Simulation summary

Q: What does DFT-r2SCAN give for LiMgPdSn-type MnCoNiAl?
A: The lowest ω_opt(Γ) (< 0 if imaginary) is 240.4 cm-1.

Q: What does DFT-PBEsol give for AgLaRu2Ge2 in #99?
A: The lowest ω_opt(Γ) (< 0 if imaginary) is 69.77 cm-1.

Q: What does DFT-HSE06 give for V2Mo3 in R-3m?
A: The lowest ω_opt(Γ) (< 0 if imaginary) is 215.1 cm-1.

Q: What does PET-MAD-S 1.6 (machine-learned potential) give for K2SF6 in Fm-3m?
A: The lowest ω_opt(Γ) (< 0 if imaginary) is 72.20 cm-1.

Task: estimate the DFT-r2SCAN result for VRu2Si in #225 (at 2.5 GPa) (remark: not the ground state).
Answer: lowest ω_opt(Γ) (< 0 if imaginary) 262.2 cm-1

Task: estimate the DFT-r2SCAN result for BaP in P-62m.
Answer: lowest ω_opt(Γ) (< 0 if imaginary) 73.14 cm-1, average lattice thermal conductivity at 300 K 2.375 W m⁻¹ K⁻¹, phonon thermal conductivity κ_ph in the plane normal to c at 300 K 2.368 W m⁻¹ K⁻¹, κ_ph ∥ c at 300 K 2.390 W m⁻¹ K⁻¹ and average lattice thermal conductivity of the isotopically pure crystal at 300 K 2.381 W m⁻¹ K⁻¹

Q: What does DFT-PBEsol give for TiPtSi in #216?
A: The lowest ω_opt(Γ) (< 0 if imaginary) is 258.4 cm-1, the average lattice thermal conductivity at 300 K is 32.24 W m⁻¹ K⁻¹ and the average lattice thermal conductivity of the isotopically pure crystal at 300 K is 33.80 W m⁻¹ K⁻¹.

Q: What does PET-MAD-S 1.6 (machine-learned potential) give for CaCdCu4 in #216?
A: The lowest ω_opt(Γ) (< 0 if imaginary) is 101.2 cm-1.